Simulation summary

crystal, symmetry, case, functional, theoretical band gap [eV]
tetragonal CaBe2N2, "I4/mcm, No. 140", "(100) surface, 8.3 Å film", r²SCAN, 2.42